Simulation summary

ZnNiPtTi [I-4m2], -0.75% uniaxial strain along [100]; r²SCAN; lowest Γ-point phonon frequency excluding acoustic modes (imaginary reported as negative) 138.8 1/cm
HgCd4SeTe4 [I-4], -2.4% uniaxial strain along [110]; HSE06; lowest Γ-point phonon frequency excluding acoustic modes (imaginary reported as negative) 34.47 1/cm
ZnMgP [C2/m]; PET-OMat-S (machine-learned potential); lowest Γ-point phonon frequency excluding acoustic modes (imaginary reported as negative) 72.71 1/cm
ZnIrNb2 [P4/mmm]; SevenNet-0 (machine-learned potential) (remark: doubtful: it relaxed to a cell whose proportions differ from the given one's by over 8%); lowest Γ-point phonon frequency excluding acoustic modes (imaginary reported as negative) -134.2 1/cm
NaHS (sodium hydrosulfide) [I4/m], -2.4% biaxial strain in the (001) plane; r²SCAN; lowest Γ-point phonon frequency excluding acoustic modes (imaginary reported as negative) 41.87 1/cm; average high-frequency dielectric constant 3.382; isotropically averaged refractive index n(λ → ∞) 1.839; double refraction (n_e − n_o) -0.112
Hg2Zn3S2Te3 [R3m], +1% biaxial strain in the (10-10) plane; PET-OMat-S (machine-learned potential); lowest Γ-point phonon frequency excluding acoustic modes (imaginary reported as negative) 19.95 1/cm
MnMo2Ti [F-43m]; HSE06; lowest Γ-point phonon frequency excluding acoustic modes (imaginary reported as negative) 210.9 1/cm
InAgGeSe4 [I-4]; HSE06; lowest Γ-point phonon frequency excluding acoustic modes (imaginary reported as negative) 46.86 1/cm